Calculated properties

Compound  System  Method  Remark  Result
isolated neutral Te–Re atom pair  ΔE = E<sub>pair</sub> − ΣE_atom, lowest electronic state identified  scalar-relativistic CCSD(T)  not checked against measurements; lacks spin-orbit coupling, which matters here  interaction energy (1.8 Å apart) 7.748 eV; interaction energy (2 Å apart) 1.184 eV; interaction energy (2.2 Å apart) -1.388 eV; interaction energy (2.4 Å apart) -2.189 eV
an isolated pair of neutral C and Os atoms  lowest electronic state found, relative to the separate atoms  scalar-relativistic CCSD(T)  not checked against measurements; lacks spin-orbit coupling, which matters here  interaction energy (0.8 Å apart) 123.6 eV; interaction energy (0.9 Å apart) 68.48 eV; interaction energy (1 Å apart) 36.88 eV; interaction energy (1.1 Å apart) 18.35 eV; interaction energy (1.2 Å apart) 7.097 eV; interaction energy (1.3 Å apart) 0.427 eV
an isolated pair of neutral La and Ta atoms  lowest electronic state found, relative to the separate atoms  scalar-relativistic CCSD(T)  not checked against measurements; lacks spin-orbit coupling, which matters here  interaction energy (1.8 Å apart) 5.753 eV; interaction energy (2 Å apart) -0.013 eV; interaction energy (2.2 Å apart) -2.235 eV
an isolated pair of neutral Ar and Ta atoms  lowest electronic state found, relative to the separate atoms  scalar-relativistic CCSD(T)  not checked against measurements; lacks spin-orbit coupling, which matters here  interaction energy (1.6 Å apart) 13.69 eV; interaction energy (1.8 Å apart) 6.351 eV; interaction energy (2 Å apart) 2.870 eV; interaction energy (2.2 Å apart) 1.332 eV; interaction energy (2.4 Å apart) 0.677 eV; interaction energy (2.6 Å apart) 0.388 eV
isolated neutral P–Ar atom pair  ΔE = E<sub>pair</sub> − ΣE_atom, lowest electronic state identified  scalar-relativistic ωB97M-V  not checked against measurements  interaction energy (2.8 Å apart) 0.337 eV; interaction energy (3 Å apart) 0.166 eV; interaction energy (3.25 Å apart) 0.060 eV; interaction energy (3.5 Å apart) 0.016 eV
isolated neutral Si–Sc atom pair  ΔE = E<sub>pair</sub> − ΣE_atom, lowest electronic state identified  scalar-relativistic MP2  not checked against measurements  interaction energy (0.15 Å apart) 10321.1 eV; interaction energy (0.2 Å apart) 5910.7 eV; interaction energy (0.25 Å apart) 3736.8 eV; interaction energy (0.3 Å apart) 2565.8 eV; interaction energy (0.35 Å apart) 1792.7 eV; interaction energy (0.4 Å apart) 1259.2 eV
isolated system of two neutral molybdenum atoms  ΔE = E<sub>pair</sub> − ΣE_atom, lowest electronic state identified  scalar-relativistic r2SCAN  not checked against measurements  interaction energy (1.3 Å apart) 33.85 eV; interaction energy (1.4 Å apart) 17.63 eV; interaction energy (1.5 Å apart) 7.981 eV; interaction energy (1.6 Å apart) 2.481 eV; interaction energy (1.8 Å apart) -1.771 eV; interaction energy (2 Å apart) -2.499 eV
isolated neutral Na–Al atom pair  ΔE = E<sub>pair</sub> − ΣE_atom, lowest electronic state identified  scalar-relativistic LDA  not checked against measurements  interaction energy (0.1 Å apart) 10684.7 eV; interaction energy (0.125 Å apart) 7502.0 eV; interaction energy (0.15 Å apart) 5545.0 eV; interaction energy (0.2 Å apart) 3311.8 eV; interaction energy (0.25 Å apart) 2101.5 eV; interaction energy (0.3 Å apart) 1390.4 eV
isolated neutral Ca–Zn atom pair  ΔE = E<sub>pair</sub> − ΣE_atom, lowest electronic state identified  scalar-relativistic LDA  not checked against measurements  interaction energy (1.1 Å apart) 55.98 eV; interaction energy (1.2 Å apart) 37.13 eV; interaction energy (1.3 Å apart) 25.01 eV; interaction energy (1.4 Å apart) 17.24 eV; interaction energy (1.5 Å apart) 12.21 eV; interaction energy (1.6 Å apart) 8.885 eV
isolated neutral Sb–I atom pair  ΔE = E<sub>pair</sub> − ΣE_atom, lowest electronic state identified  scalar-relativistic r2SCAN  not checked against measurements  interaction energy (0.35 Å apart) 9769.9 eV; interaction energy (0.4 Å apart) 6852.8 eV; interaction energy (0.45 Å apart) 4955.3 eV; interaction energy (0.5 Å apart) 3666.3 eV; interaction energy (0.6 Å apart) 2065.3 eV; interaction energy (0.7 Å apart) 1223.0 eV
isolated neutral Sn–La atom pair  ΔE = E<sub>pair</sub> − ΣE_atom, lowest electronic state identified  scalar-relativistic ωB97M-V  not checked against measurements  interaction energy (0.35 Å apart) 10077.3 eV; interaction energy (0.4 Å apart) 7030.3 eV; interaction energy (0.45 Å apart) 5031.2 eV; interaction energy (0.5 Å apart) 3691.7 eV; interaction energy (0.6 Å apart) 2032.1 eV; interaction energy (0.7 Å apart) 1208.1 eV
an isolated pair of neutral K and Re atoms  lowest electronic state found, relative to the separate atoms  scalar-relativistic ωB97M-V  not checked against measurements; lacks spin-orbit coupling, which matters here  interaction energy (1.6 Å apart) 12.30 eV; interaction energy (1.8 Å apart) 5.859 eV; interaction energy (2 Å apart) 3.316 eV; interaction energy (2.2 Å apart) 1.770 eV; interaction energy (2.4 Å apart) 0.877 eV; interaction energy (2.6 Å apart) 0.359 eV